First-principles data

We ran r2SCAN+rVV10 on a Zr atom (bonded to 12 C) of gaseous bis(cyclopentadienyl)dimethylzirconium (ZrCp2Me2) (one molecule in free space) and found that its smallest bond length d(Zr–C) is 2.27 Å and its maximum bond distance r_max(Zr–C) is 2.56 Å.